Computed values

According to HISS, C on O's site near the interface of amorphous Al2O3 on β-Ga2O3(-201) (at a depth of 3.4 Å inside the β-Ga2O3, measured from interface 1) (remark: one site in one model; a metastable level in HSE06; includes a wider rearrangement of the stack; an unsure charge correction; its depth differs with its charge; the same calculation in HSE06 missed its lab check) has a thermodynamic transition level ε(+4/+3) relative to the β-Ga2O3 VBM of 3.68 eV.

According to TASK, a V_O–2H complex near the a-SiO2/β-Ga2O3(-201) interface (at a depth of 1.0 Å inside the β-Ga2O3, measured from interface 1) (remark: one site in one model; one charge is only metastable; the passivant doesn't stay bonded at the defect; includes a wider rearrangement of the stack; its depth differs with its charge; the same calculation in HSE06 missed its lab check) has a thermodynamic transition level ε(+3/+2) relative to the β-Ga2O3 VBM of -0.03 eV.